First-principles data

| Crystal | Case | Functional | Remark | Result |
|---|---|---|---|---|
| a free-standing (010) film of 6 cation layers cut from polar orthorhombic (Pca21) ZrO2 | polar axis c, with 2 × (O replaced by 2 F) on each face per 27 Å² cell | r²SCAN+rVV10 | not checked against measurements; it may have no barrier to the lower form; only metastable; the k-mesh can miss a band edge | bulk-based electron affinity of the surface with the higher vacuum level 5.36 eV; electron affinity E_vac − EC (bulk EC, lower of the two faces' vacuum levels) 3.55 eV |
| a free-standing (011) film of 12 cation layers cut from polar orthorhombic (Pca21) Hf0.5Zr0.5O2 | polar axis c, Hf and Zr in alternate planes, with 3 H2O taken up on each face and 1 × (H⁺ taken off on the positive face and H⁺ added on the negative face) per 37 Å² cell | one-shot HSE06 on r²SCAN+rVV10 orbitals and geometries | not checked against measurements; some molecules are loosely bound and turn easily; sensitive to the arrangement of H; the k-mesh can miss a band edge | Eea relative to the bulk conduction-band edge (positively polarised face) 1.54 eV; E_vac − E_CBM(bulk) at the negative polar face 1.51 eV |
| free-standing HfO2 slab (parent phase: polar orthorhombic Pca21, orientation: (100), cation layers: 6) | polarization along c, NH3 adsorbed on both sides, 2 per side per 25 Å² surface cell | r²SCAN+rVV10 | not checked against measurements; it may have no barrier to the lower form; sensitive to the arrangement of H; only metastable; the k-mesh can miss a band edge | mean electron affinity χ of the two faces, referenced to the bulk conduction band minimum -0.27 eV |